compound  space group  functional  result
Bi2CaHf  R3m, #160  r2SCAN+rVV10  N(E_F) including spin-orbit coupling 0.28 per eV per atom
Al2Cu2PdPtZr2  P-4m2, #115  DFT-r2SCAN  worst-axis ρ_0λ 21.8 ×10⁻¹⁶ Ω m²
Ag2PdSr5  Pbam, #55  DFT-r2SCAN  average Bader volume of Sr 25.1 Å^3; average Bader volume of Pd 51.9 Å^3; average Bader volume of Ag 52.6 Å^3
Al3Pd2RhZr3  P-62m, #189  DFT-r2SCAN  width of the photon-energy range with hyperbolic dispersion 0.00 eV; mean imaginary dielectric constant ε₂ due to interband transitions at wavelengths of 800 to 2500 nm 31
CrO12P4  C2/c, #15  r2SCAN+U  crystallographic density D_x 2.82 g/cc
AuCaSnY  F-43m, #216  DFT-r2SCAN  E_form -0.8 eV atom⁻¹
BaSn2Sb2  R-3m  r2SCAN+rVV10  optical absorption per unit volume of a small spherical particle in water between 400 and 700 nm 7.1 μm²/μm³; optical absorption per unit volume of a small spherical particle in water between 700 and 1350 nm 2.1 μm²/μm³
Al4Ir2LaRu  R-3m, #166  DFT-r2SCAN  nearest-neighbour bond length d(Ru–Al) 2.43 Å; nearest-neighbour bond length d(Ir–Al) 2.51 Å; nearest-neighbour bond length d(La–Al) 3.20 Å
Ba2Au7Sb  P-4m2  DFT-r2SCAN  real part of the dielectric constant at a wavelength of 633 nm -5.9; imaginary permittivity ε″ at 633 nm 18
Br5CaLiRb2  Cmc21, #36  r2SCAN+SOC  valence-band spin splitting Δ_v 0.00 meV; spin-splitting energy ΔE (CB) 0.00 meV
Rb2PbO3  Pnma  DFT-r2SCAN  bulk modulus B 44 GPa
Na3AgIn2  Fd-3m  DFT-r2SCAN  per-atom electron population of the occupied Ag(4d) states 9.8; barycentre of the filled part of the Ag 4d band referenced to the Fermi energy -5.06 eV; per-atom electron population of the occupied In(5s) states 1.4; barycentre of the filled part of the In 5s band referenced to the Fermi energy -5.19 eV; per-atom electron population of the occupied In(5p) states 2.5; barycentre of the filled part of the In 5p band referenced to the Fermi energy -2.17 eV